When a neutral Al vacancy in A15 Mo3Al (space group Pm-3n) (32-atom cell) is calculated with PBEsol, the mean outward shift of the defect site's first shell of neighbours is -0.048 Å and the largest shift of a host atom is 0.048 Å.

We ran PBE+D3(BJ) on a neutral sulfur-site vacancy (V_S) (site 1 of 3) in Mo4S3Se4Te (space group P3m1, No. 156) (48-atom supercell) and found that its mean outward shift of the defect site's first shell of neighbours is -0.018 Å and its largest shift of a host atom is 0.054 Å.

When neutral antisite nickel on the tantalum sublattice (Ni_Ta) in TaNiSi (space group F-43m, No. 216) (24-atom supercell) is calculated with PBEsol, the mean outward shift of the defect site's first shell of neighbours is 0.068 Å and the largest shift of a host atom is 0.122 Å.

We ran PBEsol on a neutral Ba vacancy (site 2 of 2) in 4H-BaMnO3 (space group P63/mmc) (40-atom cell) (remark: not the ground state) and found that its mean outward shift of the defect site's first shell of neighbours is 0.022 Å and its largest shift of a host atom is 0.260 Å.

When a neutral N vacancy in AlN (space group F-43m) (54-atom cell) is calculated with PBEsol, the mean outward shift of the defect site's first shell of neighbours is 0.022 Å and the largest shift of a host atom is 0.022 Å.

We ran PBEsol on a neutral aluminum-site vacancy (V_Al) (site 3 of 3) in CuAl5 (space group Cmmm, No. 65) (36-atom supercell) and found that its mean outward shift of the defect site's first shell of neighbours is -0.049 Å and its largest shift of a host atom is 0.209 Å.

When a neutral tungsten-site vacancy (V_W) (site 3 of 4) in W4S7Te (space group P3m1, No. 156) (36-atom supercell) is calculated with PBE+D3(BJ), the mean outward shift of the defect site's first shell of neighbours is 0.001 Å and the largest shift of a host atom is 0.318 Å.

When neutral antisite indium on the phosphorus sublattice (In_P) (next to 3 Ga and 1 In) in InGaAl2P4 (space group P3m1, No. 156) (32-atom supercell) is calculated with PBEsol, the mean outward shift of the defect site's first shell of neighbours is 0.185 Å and the largest shift of a host atom is 0.248 Å.

When a neutral Cu-on-Mg antisite in MgCu2O4 (space group C2/c) (28-atom cell) is calculated with PBE, the mean outward shift of the defect site's first shell of neighbours is -0.016 Å and the largest shift of a host atom is 0.130 Å.

When neutral antisite magnesium on the zinc sublattice (Mg_Zn) in Mg3ZnO4 (space group Pm-3m, No. 221) (32-atom supercell) is calculated with PBEsol, the mean outward shift of the defect site's first shell of neighbours is -0.025 Å and the largest shift of a host atom is 0.025 Å.

We ran PBE on a neutral selenium-site vacancy (V_Se) (site 2 of 5) in TeSe5 (space group P1, No. 1) (30-atom supercell) (remark: doubtful) and found that its mean outward shift of the defect site's first shell of neighbours is 0.334 Å and its largest shift of a host atom is 0.838 Å.

When a neutral palladium-site vacancy (V_Pd) (next to 3 Ca and 6 Pb) in CaPdPb (space group P-62m, No. 189) (27-atom supercell) is calculated with r²SCAN, the mean outward shift of the defect site's first shell of neighbours is -0.034 Å and the largest shift of a host atom is 0.158 Å.

We ran rev-vdW-DF2 on neutral antisite palladium on the sulfur sublattice (Pd_S) (site 2 of 3) in Ta2PdS6 (space group C2/m, No. 12) (27-atom supercell) and found that its mean outward shift of the defect site's first shell of neighbours is 0.016 Å and its largest shift of a host atom is 0.095 Å.

When a neutral Li vacancy (3-fold site) in Li8CeO6 (space group R-3) (30-atom cell) is calculated with PBEsol, the mean outward shift of the defect site's first shell of neighbours is 0.186 Å and the largest shift of a host atom is 0.198 Å.

We ran r²SCAN on a neutral bromine-site vacancy (V_Br) in cubic Rb2TeBr6 (36-atom supercell) and found that its mean outward shift of the defect site's first shell of neighbours is -0.290 Å and its largest shift of a host atom is 0.290 Å.

We ran PBE+D3(BJ) on neutral antisite antimony on the tellurium sublattice (Sb_Te) (site 2 of 4) in BiSb3Se2Te4 (space group Cm, No. 8) (30-atom supercell) and found that its mean outward shift of the defect site's first shell of neighbours is -0.106 Å and its largest shift of a host atom is 0.113 Å.

When neutral antisite lithium on the zinc sublattice (Li_Zn) in Li4Zn4As3P (space group P-43m, No. 215) (24-atom supercell) is calculated with PBEsol, the mean outward shift of the defect site's first shell of neighbours is 0.017 Å and the largest shift of a host atom is 0.048 Å.

We ran PBEsol on a neutral germanium-site vacancy (V_Ge) in Si2GeSn (space group Pmm2, No. 25) (32-atom supercell) and found that its mean outward shift of the defect site's first shell of neighbours is -0.291 Å and its largest shift of a host atom is 0.514 Å.

We ran PBE+D3(BJ) on a neutral S vacancy (site 2 of 7) in TaW3S7Se (space group P3m1) (36-atom cell) and found that its mean outward shift of the defect site's first shell of neighbours is -0.022 Å and its largest shift of a host atom is 0.038 Å.

We ran PBEsol on a neutral Sc vacancy in ScInAlN3 (space group P3m1) (24-atom cell) and found that its mean outward shift of the defect site's first shell of neighbours is 0.102 Å and its largest shift of a host atom is 0.127 Å.

When a neutral potassium-site vacancy (V_K) in ThCr2Si2-type KNi2Se2 (space group I4/mmm, No. 139) (25-atom supercell) is calculated with PBE, the mean outward shift of the defect site's first shell of neighbours is -0.019 Å and the largest shift of a host atom is 0.128 Å.

When a neutral As-on-Sb antisite in GaAlAsSb (space group P3m1) (36-atom cell) is calculated with PBEsol, the mean outward shift of the defect site's first shell of neighbours is -0.127 Å and the largest shift of a host atom is 0.145 Å.

We ran r²SCAN on neutral antisite platinum on the titanium sublattice (Pt_Ti) in B19 TiPt (space group Pmma, No. 51) (32-atom supercell) and found that its mean outward shift of the defect site's first shell of neighbours is -0.022 Å and its largest shift of a host atom is 0.132 Å.

We ran PBE on a neutral silicon-site vacancy (V_Si) in β-Si3N4 (28-atom supercell) and found that its mean outward shift of the defect site's first shell of neighbours is 0.132 Å and its largest shift of a host atom is 0.196 Å.

We ran PBE on a neutral Cd vacancy (site 2 of 8) in Cd2SSe (space group Pm) (32-atom cell) and found that its mean outward shift of the defect site's first shell of neighbours is 0.007 Å and its largest shift of a host atom is 0.098 Å.

When a neutral Zn vacancy in MgZnO2 (space group P3m1) (36-atom cell) is calculated with PBEsol, the mean outward shift of the defect site's first shell of neighbours is 0.282 Å and the largest shift of a host atom is 0.627 Å.

We ran PBE on neutral antisite carbon on the nitrogen sublattice (C_N) (site 2 of 2) in Ti4CN3 (space group P4/mmm, No. 123) (32-atom supercell) and found that its mean outward shift of the defect site's first shell of neighbours is -0.015 Å and its largest shift of a host atom is 0.029 Å.

We ran PBEsol on a neutral Ga vacancy in In2GaAs3 (space group I-4m2) (30-atom cell) and found that its mean outward shift of the defect site's first shell of neighbours is -0.262 Å and its largest shift of a host atom is 0.275 Å.

When a neutral silicon-site vacancy (V_Si) (next to 3 Ge and 1 Si) in GeSi3 (space group R3m, No. 160) (28-atom supercell) is calculated with PBEsol, the mean outward shift of the defect site's first shell of neighbours is -0.305 Å and the largest shift of a host atom is 0.370 Å.

When a neutral titanium-site vacancy (V_Ti) in BaAg2TiS4 (space group I222, No. 23) (32-atom supercell) is calculated with r²SCAN, the mean outward shift of the defect site's first shell of neighbours is -0.440 Å and the largest shift of a host atom is 0.810 Å.

We ran PBE on a neutral oxygen-site vacancy (V_O) (site 1 of 3) in BaSrRu2O6 (space group Imm2, No. 44) (30-atom supercell) and found that its mean outward shift of the defect site's first shell of neighbours is -0.023 Å and its largest shift of a host atom is 0.390 Å.

When a neutral silver-site vacancy (V_Ag) in AgCuAl2O4 (space group P-6m2, No. 187) (32-atom supercell) is calculated with PBE, the mean outward shift of the defect site's first shell of neighbours is 0.048 Å and the largest shift of a host atom is 0.050 Å.